Computed values

Formula  Symmetry  Method  Remark  Mixing energy relative to Fe₃Pt and Cu₃Pt in the Pm3̄m structure [meV per atom]
intermetallic FeCu₅Pt₂  I4/mmm, no. 139  rev-vdW-DF2  not the ground state; doubtful: it includes the strain energy of another functional's geometry  36.65